HSE gives the F–Y complex (F_O–Y_Hf) in monoclinic HfO₂ (P2₁/c) (charge +1, spin 1/2, on the O site with 3 Hf at a mean 2.08 Å, about C1 symmetry, nucleus: O with 3 Hf at 2.04 to 2.16 Å, 2.83 Å from the atom with the most spin) an isotropic ¹⁷O hyperfine coupling a of -6.34 MHz, an axial ¹⁷O hyperfine coupling b (A∥ = a + 2b) of -6.71 MHz, a net spin on the atom (in its Voronoi cell) of 0.038 electrons, a net s spin on the atom (in its PAW sphere) of 0.001 electrons and a net p spin on the atom (in its PAW sphere) of 0.034 electrons. r2SCAN on HSE06 geometries predicts that the La–O complex (La_Al–Oᵢ) in α-Al₂O₃ (charge +2, spin 1, about C1 symmetry, nucleus: O with 3 Al at 1.88 to 2.01 Å and 1 O at 2.10 Å, with the most spin) (remark: in a test radical the isotropic part was over 25% off the all-electron value) has an isotropic ¹⁷O hyperfine coupling a of -41.1 MHz and an axial ¹⁷O hyperfine coupling b (A∥ = a + 2b) of -41.4 MHz. PBEsol on HSE06 geometries gives a Co-on-Zr substitution (Co_Zr) in baddeleyite (ZrO₂) (charge -2, spin 3/2, about C1 symmetry, nucleus: O with 2 Zr at 1.99 to 2.07 Å and 1 Co at 2.10 Å, 2.1 Å from the atom with the most spin) an isotropic ¹⁷O hyperfine coupling a of -14.2 MHz, an axial ¹⁷O hyperfine coupling b (A∥ = a + 2b) of -2.94 MHz, a quadrupole coupling eQVzz/h of ¹⁷O of -1.72 MHz and a net spin on the atom (in its Voronoi cell) of 0.047 electrons.